PBE0-D3(BJ) run on gas-phase reaction GeCl2(OH)2 → GeCl2(OH) + OH finished: Ge-O distance to the leaving ligand in the reactant = 1.737 Å, total Wiberg-Mayer bond order to the leaving ligand = 0.83, relaxed force constant of the bond that breaks = 444 N/m, Bader charge on the leaving ligand in the reactant = -0.59 e, electronic dissociation energy to unrelaxed fragments = 421 kJ/mol